Simulation summary

[DFT (LDA)] SnGeSi6 [P1, no. 1]: theoretical bandgap energy = 0.42 eV
[DFT (r2SCAN)] PbAg2IrF8 [P2/m]: net magnetization = 0.08 Bohr magnetons per atom
[PET-OMat-S+D3(BJ) (machine-learned potential)] ScBi2SeS3Cl [Cm, no. 8], (001)-plane biaxial strain: -0.75% (remark: doubtful: it relaxed to a cell whose proportions differ from the given one's by over 8%): total energy per atom referenced to zero strain = 1.242 meV/atom, average in-plane stress (tensile positive) = -1.029 GPa
[DFT (r2SCAN)] γ-TaNO, (100)-plane biaxial strain: -1.6% (remark: doubtful): harmonic mean of the directional hole effective masses = 1.108 m₀
[SevenNet-0 (machine-learned potential)] SiC2N4 [Pn-3m, no. 224], (111)-plane biaxial strain: +2.4%: atomic volume = 20.4 Å^3/atom
[DFT (PBEsol)] MnFe4Pt3Pd4 [Pmmm, no. 47], constrained to the MnFe4Pt3Ni4 lattice: D(E) averaged from about 0.4 eV below to about 0.4 eV above EF = 0.970 states/eV per atom, spin polarization near the Fermi level = -6.21 %, Voigt–Reuss–Hill shear modulus = 134.6 GPa, polycrystalline Young's modulus (Hill) = 356.6 GPa, highest spin magnetic moment among all atomic sites = 2.894 μB, Poisson's ratio (Hill) = 0.325
[DFT (r2SCAN)] ScO3 [Cmcm]: crystal density = 3.915 g/cm3, mean nearest-neighbor separation = 1.675 angstrom, a-axis length = 3.684 angstrom, unit-cell edge length b = 10.78 angstrom, unit-cell parameter c = 3.972 angstrom, ⟨d⟩ from the Sc site to its 4 NNs = 2.154 angstrom
[PBE0] HgTlN3O6 [R3, no. 146]: theoretical minimum direct band gap = 4.407 eV